Calculated properties

compound & space group & system & method & remark & result \\
\hline
K3TeF & Pm-3m & (110) surface & band alignment in G0W0 (on r2SCAN's bands) & about 0.7 eV more on a face of like energy & G0W0 ionization potential of the most stable surface 3.93 eV; G0W0 electron affinity -0.78 eV \\
TlMgF3 (thallium magnesium fluoride) & P63/mmc & (10-10) face & band alignment in G0W0 (on r2SCAN's bands) & from the mean of two faces 0.5 eV apart & G0W0 ionization potential of the most stable surface 8.64 eV; depth of the G0W0 conduction band minimum below the vacuum level at the most stable surface 0.97 eV \\